First-principles data

GGA-PBEsol predicts that SrCaCdGa in F-43m has a formation energy of -0.36 eV/atom.